Calculated properties

At the r²SCAN level, InGa2P2As(010) (Cm) (t_film = 6.0 Å) shows a surface energy of 0.81 J/m2.
According to PET-MAD-S 1.6 (machine-learned potential), the (010) surface plane of TaNb3Ru4 intermetallic (Cmmm) (t_film = 5.9 Å) has a surface energy of 3.17 J/m2.